Calculations on Ta on Hf's site next to a vacancy of O in HfZrO4 (Pc) (polar orthorhombic phase, Hf and Zr in alternate (001) planes, charge -3, on the O site with 2 Zr at 2.04 to 2.16 Å and 1 Hf at 2.13 Å) with DFT-r2SCAN yield a Bader charge of one O atom 2.2 Å from the defect center of -1.35 e, a Bader charge of one Zr atom 2.3 Å from the defect center of 2.04 e, a ⟨q_Bader⟩ over 3 O atoms at 2.4 Å from the defect centre of -1.34 e, a Bader charge of one Zr atom 2.5 Å from the defect center of 2.21 e, a Bader charge of one O atom 2.5 Å from the defect center of -1.31 e and a Bader charge of one Hf atom 3.0 Å from the defect center of 2.49 e.

Calculations on SiH3N(CH3)2(ads) → SiH2N(CH3)2(ads) + H(ads) on Si-terminated NiSi2(111), PF3-precovered at 1.7 nm⁻² (A = 1.15 nm²) with harmonic transition-state theory on RPBE//rev-vdW-DF2 (remark: the barrier may be too high, as the path starts above the reactants' lowest state; the saddle has no imaginary mode on a rigid slab; any barrier to entering the layer is left out; may be too fast, as any rise to the separated fragments isn't counted) yield a log10 of the reactive sticking coefficient at 300 °C, neglecting site blocking by the layer of -10.2.

Calculations on gaseous Te(OMe)2 (name: dimethoxotellurium) with binary-encounter-Bethe (BEB) theory on G0W0 levels//ωB97X-D3(BJ) (remark: not checked against measurements) yield an electron-impact ionization rate constant (Maxwellian EEDF, Te = 2 eV) of 6.9e-16 m³/s, an electron-impact ionization rate constant (Maxwellian EEDF, Te = 3 eV) of 4.3e-15 m³/s, an electron-impact ionization rate constant (Maxwellian EEDF, Te = 5 eV) of 2.3e-14 m³/s and an electron-impact ionization rate constant (Maxwellian EEDF, Te = 10 eV) of 1.1e-13 m³/s.

Calculations on aqueous H2O2/HF oxidation of the edge SiH(OH)-Si bond on an H-terminated Si10 cage representing Si(100) (3 extra waters included explicitly, relative to the preassociated etchant at 1 M, multistep oxidation path) with ωB97M-V/C-PCM//B3LYP-D4 (remark: this method missed its lab check) yield a Δ‡G at 25 °C (greatest increase from the reactants or any preceding local minimum) of 75.2 kJ/mol and a common logarithm of the transition-state theory (TST) rate per bond per second with 1 molar pre-associated etchant at 25 °C of -0.4.

Calculations on an N atom (bonded to N; one of 2 alike) of gaseous nitrogen (N2) (isolated gas-phase molecule) with CCSD(T) with a fixed core hole on r²SCAN+rVV10 geometries yield a XPS chemical shift of N 1s vs. N bonded to 3 H in NH3(g) of 4.38 eV.

With r²SCAN+rVV10//rev-vdW-DF2, we obtain for SiCl4* dissociation into SiCl3* and Cl* on Si-terminated Mo3Si(110) with 5.9 preadsorbed I atoms per nm² (A = 1.35 nm²) (remark: the same calculation in rev-vdW-DF2 missed its lab check on clean surfaces' barriers; the layer rearranges into a higher form than its reference, and a lower one may exist; DFT didn't follow the whole path; the clean surface's value is doubtful) an ETS(covered) − ETS(clean), both relative to the gas phase of 2.67 eV.

Calculations on polar orthorhombic (Pca21) HfO2 with Ti on 6.25% of the cation sites ((001) film at +2% biaxial strain, one quasi-random Hf30Ti2O64 cell, lowest unconstrained path found for polarization reversal in 32 formula units) with DFT-r2SCAN (remark: not checked against measurements; the path passes a structure below both polar states; its saddle is one of uniform reversal) yield an energy barrier for polarization reversal of 3.3 meV per formula unit.

With DFT-r2SCAN, we obtain for In diffusion by exchange with a vacancy in tetragonal TiAlN2 (I4_1/amd) (alloy with ordered site occupancy, diffusing atom at a N lattice site, forming a pair with a missing N atom) a Bader atomic charge of indium in the transition-state configuration of -1.18 e, a transition-state indium magnetic moment of 0 Bohr magnetons, a relaxation volume at the saddle point of 28.1 Å^3, a shortest In–N separation in the transition-state geometry of 2.16 Å, a shortest In–Al separation in the transition-state geometry of 2.33 Å and a shortest In–Ti separation in the transition-state geometry of 2.38 Å.

Calculations on the aqueous cleavage of the B-O bond of B(OH)F-OSi(OH)3 (a cluster model of borosilicate glass) by two HF (associative route in 1 M pre-associated etchant with 3 extra explicit solvent waters) with r²SCAN-D4/SMD//B3LYP-D4 (remark: this method missed its lab check; the change with temperature is unreliable; rough, as its top isn't a saddle; a lower path may exist) yield a common logarithm of the transition-state theory (TST) rate per bond per second with 1 molar pre-associated etchant at 80 °C of 6.5.

Calculations on the aqueous conversion of [Fe(C6H6O7)(H2O)3] (octahedral, quintet, ligand bound by 1 alcohol OH and 2 carboxyl O, protonated at carboxyl O and coordinated alcohol O) to [Fe(C6H6O7)(H2O)4] (octahedral, quintet, ligand bound by 1 alcohol OH and 1 carboxyl O, protonated at carboxyl O and coordinated alcohol O) (balanced by liquid water; ligand, in any protonation state: citrate) with ωB97M-V/SMD//B3LYP-D4 with no outer waters (remark: not checked against measurements) yield a standard-state Gibbs free energy change (25 °C) of 13.8 kJ/mol.

Calculations on a short-circuited Au(001)/PbZr0.5Ti0.5O3(001)/Au(001) capacitor with a tetragonal P4mm film (16 cation planes thick, ending in (Zr,Ti)O2 below and PbO above, ordered alloy, fcc Au strained to fit the film, abrupt single-domain model, polarized away from the top interface, planes counted from the interface that the polarization points away from) with r²SCAN+rVV10 (remark: not checked against measurements) yield a local density of states at the Fermi energy in cation plane 13 of 0.00013 per eV per cation, a local density of states at the Fermi energy in cation plane 14 of 0.0052 per eV per cation, a local density of states at the Fermi energy in cation plane 15 of 0.011 per eV per cation and a local density of states at the Fermi energy in cation plane 16 of 0.12 per eV per cation.

With harmonic transition-state theory on optB88-vdW//rev-vdW-DF2, we obtain for the reaction Ru(dmbd)(CO)3* → Ru(dmbd)(CO)2* + CO* on Ru(10-15) precovered with 5.9 CO per nm² (1.69 nm² cell, dmbd: 2,3-dimethylbutadiene) (remark: the same calculation in rev-vdW-DF2 missed its lab check on clean surfaces' barriers; any barrier to entering the layer is left out; no saddle, and the path may rise further; may be too fast, as any rise to the separated fragments isn't counted) a log10 of the reactive sticking coefficient at 300 °C, neglecting site blocking by the layer of 0.0.

With r²SCAN+rVV10, we obtain for the band of the rock of CH3 bonded to Si (mixed with the motion of the slab's own bonds; the 3rd highest in wavenumber of 3 such; one mode per cell) at the reacting site after the step O-H* + SiMe3Cl → O-SiMe3* + HCl on a-SiO2 terminated by OH at an areal density of 4.1 nm⁻² (simulation cell of 1.5 nm²) (remark: such values missed their lab check in r2SCAN+rVV10; one small patch, and a learned potential made the glass; the product may have lower forms; less sure, as it couples to atoms that were held) a vibrational frequency in the harmonic approximation of 658 1/cm and a harmonic wavenumber after deuteration (H → D) of 496 1/cm.

Calculations on InSb:P (F-43m, N_P = 4.5×10²⁰ cm⁻³, 3.12% of Sb sites) (neutral dopants in a periodic supercell, lattice constants fixed at the undoped r2SCAN+rVV10 values, without SOC) with TASK on r²SCAN geometries (remark: not checked against measurements) yield a host-band free-carrier density normalised to the dopant density of 0.00.

With a collision-limit estimate on PBE0-D3(BJ), we obtain for the gas-phase reaction Hf(NEtMe)(OMe)3 → Hf(OMe)3 + NEtMe (remark: not checked against measurements) a log10(k∞,max/s⁻¹) at 200 °C of -19.1, a log10(k∞,max/s⁻¹) at 300 °C of -12.2 and a log10(k∞,max/s⁻¹) at 400 °C of -7.4.

Calculations on brittle cleavage along a (100) sheet of Zr solutes occupying Mo lattice sites in cubic molybdenum (Mo) (Im-3m) (1 Zr per 4 primitive in-plane unit cells (planar density 2.52 × 10¹⁴ cm⁻²), electrically neutral cell, cleaved between layers initially 1.58 Å apart, Zr on the relaxed fracture surface) with DFT-r2SCAN (remark: r2SCAN probably overstates the clean faces' magnetism) yield a Bader charge on Zr of 1.02 e, a shortest zirconium-molybdenum distance of 2.886 Å and a vertical position of Zr with respect to the outermost host atom (positive outward) of 0.40 Å.